First-principles data

| formula | space group | method | result |
|---|---|---|---|
| TaPt | #123 | LDA | V/N 15.5 Å^3/atom |
| Be₃Cd₂STe₄ | #8 | PBEsol+D3(BJ) | electron effective mass m* 0.19 m0 |